Computed values

GGA-PBEsol gives AlCu2Co in Immm, orthorhombic (biaxially strained by +1.5% in the (001) plane) a volume of 11.8 Å3/atom. HSE predicts that Ru4Ge3Si in R3, rhombohedral (biaxially strained by -1% in the (11-20) plane) (remark: doubtful: the step to a band edge, which was taken from another method's bands, may not hold here) has a theoretical energy gap of 0.55 eV. TPSS gives MoTa5C3N3 in P3m1, trigonal (+2% strain applied along the [11-20] axis) a theoretical energy gap of 0.00 eV. HSE06+D3(BJ) gives Zn3S2Se in I-4m2, tetragonal a theoretical minimum vertical band gap of 3.058 eV. LDA predicts that a 2D sheet of boron nitride (uniaxial strain εxx = +1.2%, x ∥ shortest lattice vector) has an EA of 1.52 eV. GGA-PBE predicts that Zn2EuGe2 in P4/nmm, tetragonal (shear strain of +4.5% between the [110] and [001] directions) has a largest local spin magnetic moment μ_spin of 6.556 Bohr magnetons, an E_strain of 4.278 meV atom⁻¹ and a σ_shear of 1.537 GPa. GGA-PBEsol predicts that GaScN2 in P-3m1 has a formation energy per atom of -1.12 eV/atom. PET-OMAD-S+D3(BJ) (machine-learned potential) gives Ga4Te3Se in P3m1, trigonal a shear modulus (VRH average) of 20.92 GPa, an E_VRH of 52.52 GPa, an elastic constant C11 of 79.63 GPa, an elastic constant C12 of 24.37 GPa, an elastic constant C13 of 15.69 GPa and an elastic constant C33 of 57.31 GPa.